First-principles data

Ga2AlB3N2P4 (space group Cm, monoclinic) (biaxial ε∥ = +1.5%, (001) plane) was studied in PET-OMAD-S (machine-learned potential), where its wavenumber of the lowest-lying optical phonon at the Brillouin zone centre (negative if imaginary) equals 100.7 cm^-1.

Within PET-OMAD-S+D3(BJ) (machine-learned potential), GePTe3 (space group R-3, rhombohedral) (biaxial ε∥ = +3%, (0001) plane) is found to have a wavenumber of the lowest-lying optical phonon at the Brillouin zone centre (negative if imaginary) of 66.70 cm^-1.

MgCd3Te4 (space group I-42m) was studied in GGA-PBEsol, where its wavenumber of the lowest-lying optical phonon at the Brillouin zone centre (negative if imaginary) equals 36.69 cm^-1, its mean phonon thermal conductivity κph at a temperature of 300 K equals 4.332 W m-1 K-1, its basal-plane (⊥ c) lattice thermal conductivity at room temperature equals 4.341 W m-1 K-1, its κph ∥ c at room temperature equals 4.313 W m-1 K-1 and its mean phonon thermal conductivity κph at room temperature, excluding phonon-isotope scattering equals 4.395 W m-1 K-1.

Within r²SCAN, CaCuTeF (space group P4/nmm) (+1.5% biaxial strain in the (001) plane, other dimensions held) is found to have a wavenumber of the lowest-lying optical phonon at the Brillouin zone centre (negative if imaginary) of 20.91 cm^-1.

Within GGA-PBEsol, Cs2GeCl2I2 (space group I4/mmm, tetragonal) (in the Cs2SnCl2I2 lattice) is found to have a wavenumber of the lowest-lying optical phonon at the Brillouin zone centre (negative if imaginary) of -150.1 cm^-1.

Sn2As2Te5 (space group P-3m1, trigonal) (biaxial ε∥ = -2%, (0001) plane) was studied in r²SCAN+rVV10 (remark: doubtful), where its wavenumber of the lowest-lying optical phonon at the Brillouin zone centre (negative if imaginary) equals 17.18 cm^-1.

ZrTaAu8 (space group Cmmm, orthorhombic) was studied in r²SCAN, where its wavenumber of the lowest-lying optical phonon at the Brillouin zone centre (negative if imaginary) equals 52.91 cm^-1.

Within PET-OMAD-S (machine-learned potential), ZrAuAl (space group P63/mmc) (-3% uniaxial strain along [11-20]) is found to have a wavenumber of the lowest-lying optical phonon at the Brillouin zone centre (negative if imaginary) of -76.45 cm^-1.

Mo2W2Se7S (space group Cm, monoclinic) (-1.5% strain along [001], no Poisson relaxation) was studied in PET-MAD-S 1.6+D3(BJ) (machine-learned potential), where its wavenumber of the lowest-lying optical phonon at the Brillouin zone centre (negative if imaginary) equals 19.66 cm^-1.

Within GGA-PBEsol, calcium metagermanate perovskite (space group Pnma, orthorhombic) (+1% strain along [001], no Poisson relaxation) is found to have a wavenumber of the lowest-lying optical phonon at the Brillouin zone centre (negative if imaginary) of 138.7 cm^-1, an average high-frequency dielectric constant of 4.603 and a zero-frequency electronic refractive index (directional average) of 2.145.

Within HSE, Au2AgAl (space group P4/mmm, tetragonal) is found to have a wavenumber of the lowest-lying optical phonon at the Brillouin zone centre (negative if imaginary) of 60.00 cm^-1.

Within HSE, In3Ga2Al2P7 (space group I-4m2) (on the lattice of In3Ga2Al2As7) is found to have a wavenumber of the lowest-lying optical phonon at the Brillouin zone centre (negative if imaginary) of 50.67 cm^-1.

ordered Mg0.25Cd0.75O (space group P-43m, cubic) (-0.75% strain applied along the [110] axis) was studied in HSE12, where its wavenumber of the lowest-lying optical phonon at the Brillouin zone centre (negative if imaginary) equals 87.84 cm^-1.

Within PET-OMat-S (machine-learned potential), Hf2TaC3 (space group P-3m1, trigonal) is found to have a wavenumber of the lowest-lying optical phonon at the Brillouin zone centre (negative if imaginary) of 103.0 cm^-1.

Ga4NP2As (space group R3m, rhombohedral) was studied in SevenNet-l3i5 (machine-learned potential), where its wavenumber of the lowest-lying optical phonon at the Brillouin zone centre (negative if imaginary) equals 52.70 cm^-1.

SrRuTeO6 (space group P312, trigonal) was studied in BEEF-vdW, where its wavenumber of the lowest-lying optical phonon at the Brillouin zone centre (negative if imaginary) equals 117.0 cm^-1.

Within GGA-PBEsol, LuNbSi (space group P4/nmm) (on the lattice of YNbSi) is found to have a wavenumber of the lowest-lying optical phonon at the Brillouin zone centre (negative if imaginary) of 88.65 cm^-1.

NiCu2In4 (space group R-3m, rhombohedral) (biaxial ε∥ = +3%, (0001) plane) was studied in r²SCAN, where its wavenumber of the lowest-lying optical phonon at the Brillouin zone centre (negative if imaginary) equals 63.68 cm^-1.

COS (space group R3m) (at 3 GPa) was studied in MACE-MPA-0+D3(BJ) (machine-learned potential), where its wavenumber of the lowest-lying optical phonon at the Brillouin zone centre (negative if imaginary) equals 101.8 cm^-1.

Within GGA-PBEsol, Cu3AsS4 (space group Pmn2_1, orthorhombic) (+1% biaxial strain parallel to (100), zero out-of-plane strain) is found to have a wavenumber of the lowest-lying optical phonon at the Brillouin zone centre (negative if imaginary) of 62.65 cm^-1.

Within GGA-PBEsol, BaBO3 (space group P1, triclinic) is found to have a wavenumber of the lowest-lying optical phonon at the Brillouin zone centre (negative if imaginary) of 52.50 cm^-1, an average high-frequency dielectric constant of 2.987 and a zero-frequency electronic refractive index (directional average) of 1.728.

Within GGA-PBEsol, K2AlTlI6 (space group R3, rhombohedral) (in the K2ScTlI6 lattice) is found to have a wavenumber of the lowest-lying optical phonon at the Brillouin zone centre (negative if imaginary) of 26.77 cm^-1, an average high-frequency dielectric constant of 4.300 and a zero-frequency electronic refractive index (directional average) of 2.074.

Within r²SCAN+D4, CuBC4N4 (space group P-43m) (-2.4% biaxial strain in the (001) plane) is found to have a wavenumber of the lowest-lying optical phonon at the Brillouin zone centre (negative if imaginary) of 73.24 cm^-1, an average high-frequency dielectric constant of 3.159, a zero-frequency electronic refractive index (directional average) of 1.777 and a ne − no of 0.049.

ScHfMo4 (space group F-43m, cubic) was studied in PET-OMat-S (machine-learned potential), where its wavenumber of the lowest-lying optical phonon at the Brillouin zone centre (negative if imaginary) equals 131.6 cm^-1.

ScTiB4 (space group Immm, orthorhombic) was studied in SevenNet-l3i5 (machine-learned potential), where its wavenumber of the lowest-lying optical phonon at the Brillouin zone centre (negative if imaginary) equals 235.4 cm^-1.

ordered Cd0.5Zn0.5S (space group R3m, rhombohedral) (shear strain of +3% between the [0001] and [11-20] directions) was studied in r²SCAN, where its wavenumber of the lowest-lying optical phonon at the Brillouin zone centre (negative if imaginary) equals 32.71 cm^-1.

delta-TaNO was studied in PET-MAD-S 1.6+D3(BJ) (machine-learned potential), where its wavenumber of the lowest-lying optical phonon at the Brillouin zone centre (negative if imaginary) equals 88.72 cm^-1.

Within r²SCAN, Ba3In2O6 (space group I4/mmm) (-1% biaxial strain in the (110) plane) is found to have a wavenumber of the lowest-lying optical phonon at the Brillouin zone centre (negative if imaginary) of 59.38 cm^-1, an average high-frequency dielectric constant of 4.252 and a zero-frequency electronic refractive index (directional average) of 2.062.

Within GGA-PBEsol, TlSeS (space group P21/c) is found to have a wavenumber of the lowest-lying optical phonon at the Brillouin zone centre (negative if imaginary) of 23.65 cm^-1.

Within rVV10, TaPt2SSe5 (space group P3m1, trigonal) (+1.6% biaxial strain parallel to (0001), zero out-of-plane strain) is found to have a wavenumber of the lowest-lying optical phonon at the Brillouin zone centre (negative if imaginary) of 18.71 cm^-1.

Within r²SCAN, In2Ga2PSb3 (space group Cm, monoclinic) (pressure: 4.5 GPa) is found to have a wavenumber of the lowest-lying optical phonon at the Brillouin zone centre (negative if imaginary) of 33.66 cm^-1.

Mo2RuIr5Al4 (space group I4/mmm, tetragonal) (+1.6% strain applied along the [100] axis) was studied in PET-MAD-S 1.6 (machine-learned potential), where its wavenumber of the lowest-lying optical phonon at the Brillouin zone centre (negative if imaginary) equals -111.7 cm^-1.